At the r²SCAN on HSE06 geometries level, the Cd-Cd pair (Cd_In–Cd_In) in ZB InP (charge -1, spin 1/2, about C2v symmetry, nucleus: P with 4 In at 2.56 to 2.57 Å, 8.34 Å from the atom with the most spin, mean of 2 alike) (remark: probably depends on the cell's size; the isotropic part lacks core polarization) shows an isotropic component of the phosphorus-31 hyperfine tensor of 13.6 MHz and a ³¹P anisotropic hyperfine coupling constant b (A∥ = a + 2b) of 10.2 MHz.

According to r²SCAN on HSE06 geometries, the Te-H pair (Te_P–H_i) in zinc blende GaP (charge +1, spin 1/2, about Cs symmetry, nucleus: P with 4 Ga at 2.36 Å, 2.36 Å from the atom with the most spin) (remark: this charge is never the stable one; the isotropic part lacks core polarization) has an isotropic component of the phosphorus-31 hyperfine tensor of 73.6 MHz and a ³¹P anisotropic hyperfine coupling constant b (A∥ = a + 2b) of 11.6 MHz.